Within DFT (LDA), a two-dimensional crystal of I1 P1 Pb1 Sr1 (bilayer, parallel stacking, Pb over Sr) (remark: doubtful) is found to have a workfunction of 6.1 eV.